DFT results

1. calcium nickel phosphide (CaNi2P2) in I4/mmm, tetragonal: DFT (PBEsol) electronic density of states near the Fermi level (within about 0.2 eV) 0.430 states/eV per atom, Voigt–Reuss–Hill shear modulus 81.92 GPa, Hill-averaged Young's modulus 203.4 GPa, second-order elastic constant C11 250.3 GPa, second-order elastic constant C12 53.38 GPa, second-order elastic constant C13 84.55 GPa
2. C15 Cr2Ta, uniaxial strain ε = +1% along [111]: DFT-LDA electronic density of states near the Fermi level (within about 0.2 eV) 1.065 states/eV per atom